Computed values

With r²SCAN, we obtain for Ba6PtIn2 (space group P2_1/c) a states at the Fermi level per eV per atom of its element (Ba 5d) of 0.42, a states at the Fermi level per eV per atom of its element (Pt 5d) of 0.043, a states at the Fermi level per eV per atom of its element (In 5s) of 0.019 and a states at the Fermi level per eV per atom of its element (In 5p) of 0.95.